B3LYP-D4/C-PCM gives the reaction intermediate for Sn–O bond cleavage by F⁻ in Sn(OH)₃-OSn(OH)₃ (SnO₂ cluster model) in aqueous solution (3 further explicit waters, etchant at 1 mol/L, a path on which the metal first binds the new group; at this point: with the bond whole and a new group other than water on the metal) a length of the Sn–O bond to the leaving group of 2.120 Å and an entering group–reaction centre–leaving group bond angle of 84 degrees. B3LYP-D4/C-PCM predicts that the second transition state in the aqueous cleavage of the Sn-O bond of Sn(OH)3-OZn(OH)(H2O)2 (a cluster model of an oxide of In, Ga, Zn or Sn, such as IGZO or ITO) by HF (3 further explicit waters, etchant at 1 mol/L, a path on which the metal first binds the new group; at this point: Sn-O breaks) has a length of the Sn–O bond to the leaving group of 3.015 Å and an imaginary frequency (absolute value) of 123 1/cm.